First-principles data

* Ca and Ti co-doped wurtzite GaN (16.7% and 16.7% of cation sites, respectively), (0001) film, +2% epitaxial strain, one Ga32Ca8Ti8N48 SQS supercell, single-domain state: DFT-PBEsol (remark: not checked against measurements) piezoelectric constant e33 1.54 C/m², piezoelectric constant e31 -0.26 C/m², piezoelectric constant e15 -0.15 C/m², piezoelectric constant e31,f of a clamped film -1.01 C/m²
* Y-substituted wurtzite Al0.75Sc0.25N (8.33% cation-site substitution), (0001) film, -1% epitaxial strain, one Al32Sc12Y4N48 SQS supercell, single-domain state: DFT-PBEsol (remark: not checked against measurements) piezoelectric constant e33 2.24 C/m², piezoelectric constant e31 -0.77 C/m², piezoelectric constant e15 -0.38 C/m², piezoelectric constant e31,f of a clamped film -2.08 C/m²
* hafnium-doped wurtzite AlN (6.25% of the cation sites) with 2.08% compensating cation vacancies, (0001) film, +3% epitaxial strain, one Al44Hf3N48 SQS supercell, single-domain state: DFT-r2SCAN (remark: not checked against measurements) piezoelectric constant e33 2.45 C/m², piezoelectric constant e31 -0.40 C/m², piezoelectric constant e15 -0.11 C/m², piezoelectric constant e31,f of a clamped film -1.49 C/m²
* polar orthorhombic Hf0.5Zr0.5O2 (space group 29) with a cation-site Sn fraction of 6.25%, 0 GPa, Hf15Zr15Sn2O64 quasirandom supercell, single configuration, single domain, 1-axis on the long axis, 3-axis on the polarization vector as defined from cubic fluorite: DFT-r2SCAN (remark: not checked against measurements) piezoelectric constant e33 -1.81 C/m², piezoelectric constant e31 -2.72 C/m², piezoelectric constant e32 -1.93 C/m², piezoelectric constant e15 -0.43 C/m², piezoelectric constant e24 0.56 C/m²
* polar o-Hf0.5Zr0.5O2 with 3.12% of the cations replaced by Ba and 1.56% of the O sites left vacant as compensation, (111) layer strained biaxially by +1%, random alloy modelled by a single Zr16Hf15BaO63 SQS, no domain walls, long axis as 1 and polarization direction as 3, fluorite taken as the nonpolar reference: DFT-PBEsol (remark: not checked against measurements) piezoelectric constant e33 -1.34 C/m², piezoelectric constant e31 -1.80 C/m², piezoelectric constant e32 -1.72 C/m², piezoelectric constant e15 -0.33 C/m², piezoelectric constant e24 0.63 C/m²
* HfO2 in the polar orthorhombic Pca2_1 structure with Si replacing 6.25% of the cations, the dopants filling adjacent (001) cation planes of the polar phase in turn, mechanically free, Hf30Si2O64 cell, monodomain, long axis as 1, polarization as 3, sign of P taken from the fluorite reference: DFT (LDA) (remark: not checked against measurements) piezoelectric constant e33 -1.36 C/m², piezoelectric constant e31 -1.59 C/m², piezoelectric constant e32 -1.26 C/m², piezoelectric constant e15 -0.23 C/m², piezoelectric constant e24 0.67 C/m²
* Lu-substituted wurtzite GaN (8.33% cation-site substitution), (0001) film, -1% epitaxial strain, one Ga44Lu4N48 SQS supercell, single-domain state: r2SCAN+rVV10 (remark: not checked against measurements) piezoelectric constant e33 0.85 C/m², piezoelectric constant e31 -0.56 C/m², piezoelectric constant e15 -0.36 C/m², piezoelectric constant e31,f of a clamped film -0.82 C/m²
* Gd-substituted wurtzite Ga0.75Sc0.25N (16.7% cation-site substitution), zero stress, one Ga28Sc12Gd8N48 special quasirandom structure (SQS), single-domain: DFT-HSE06 (remark: not checked against measurements) piezoelectric constant e33 2.02 C/m², piezoelectric constant e31 -0.55 C/m², piezoelectric constant e15 -0.26 C/m², piezoelectric constant e31,f of a clamped film -1.75 C/m²
* Ga-substituted wurtzite AlN (83.3% cation-site substitution), zero stress, one Ga40Al8N48 special quasirandom structure (SQS), single-domain: DFT-PBEsol (remark: not checked against measurements) piezoelectric constant e33 0.84 C/m², piezoelectric constant e31 -0.46 C/m², piezoelectric constant e15 -0.31 C/m², piezoelectric constant e31,f of a clamped film -0.67 C/m²
* Mg and Si co-doped wurtzite AlN (16.7% and 16.7% of cation sites, respectively), (0001) film, -3% epitaxial strain, one Al32Mg8Si8N48 SQS supercell, single-domain state: DFT-r2SCAN (remark: not checked against measurements) piezoelectric constant e33 0.88 C/m², piezoelectric constant e31 -0.74 C/m², piezoelectric constant e15 -0.52 C/m², piezoelectric constant e31,f of a clamped film -0.97 C/m²
* wurtzite Al0.75Sc0.25N with Ca on 4.17% of the cation sites and O on 4.17% of the anion sites, zero stress, one Al34Sc12Ca2N46O2 special quasirandom structure (SQS), single-domain: DFT-PBEsol (remark: not checked against measurements) piezoelectric constant e33 2.37 C/m², piezoelectric constant e31 -0.74 C/m², piezoelectric constant e15 -0.30 C/m², piezoelectric constant e31,f of a clamped film -2.15 C/m²
* wurtzite GaN with Hf on 18.8% of the cation sites and compensating vacancies on 6.25% of the cation sites, stress-free, one quasi-random Ga36Hf9N48 cell, single domain: DFT (LDA) (remark: not checked against measurements; functionals disagree widely) piezoelectric constant e33 1.43 C/m²
* ZrO2 (Pca2₁), (011) thin film under +2% epitaxial strain, equal biaxial, single-domain, Cartesian 1 along the longest lattice vector, 3 along +P with fluorite as the zero of polarization: DFT-PBEsol (remark: not checked against measurements) piezoelectric constant e33 -1.75 C/m², piezoelectric constant e31 -2.73 C/m², piezoelectric constant e32 -2.21 C/m², piezoelectric constant e15 -0.52 C/m², piezoelectric constant e24 0.71 C/m²
* polar orthorhombic (Pca21) HfO2 with Mo on 6.25% of the cation sites and compensating vacancies on 3.12% of the cation sites, stress-free, one quasi-random Hf29Mo2O64 cell, single domain, axis 1 the long one and 3 along the polarization as counted from fluorite: DFT (LDA) (remark: not checked against measurements) piezoelectric constant e33 -1.43 C/m², piezoelectric constant e31 -1.55 C/m², piezoelectric constant e32 -1.29 C/m², piezoelectric constant e15 -0.19 C/m², piezoelectric constant e24 0.63 C/m²
* silicon-doped wurtzite Al0.75Sc0.25N (6.25% of the cation sites) with 2.08% compensating cation vacancies, (0001) film, +3% epitaxial strain, one Al32Sc12Si3N48 SQS supercell, single-domain state: DFT (LDA) (remark: not checked against measurements; functionals disagree widely) piezoelectric constant e33 4.15 C/m²
* polar orthorhombic (Pca21) Hf0.25Zr0.75O2 with Ca on 3.12% of the cation sites and compensating vacancies on 1.56% of the O sites, stress-free, one quasi-random Zr24Hf7CaO63 cell, single domain, axis 1 the long one and 3 along the polarization as counted from fluorite: DFT-r2SCAN (remark: not checked against measurements) piezoelectric constant e33 -1.27 C/m², piezoelectric constant e31 -1.59 C/m², piezoelectric constant e32 -1.73 C/m², piezoelectric constant e15 -0.25 C/m², piezoelectric constant e24 0.66 C/m²